According to DFT-r2SCAN, the CsCl-type RhAl(110) / 4 atomic planes of bcc Ta(110) / CsCl-type RhAl(110) junction (stacking sequence from the bottom, 4:6:4 surface-cell match, coherency strain at most 2.7%, relative azimuthal rotation of close-packed rows between neighbours 16° then 16°) (remark: an idealized interface) has a net areal charge density σ_Bader of the lower RhAl of -3.1 e/nm², a net Bader charge of the Ta normalized to interface area of 6.1 e/nm² and a net Bader charge per area of the upper RhAl of -3.1 e/nm².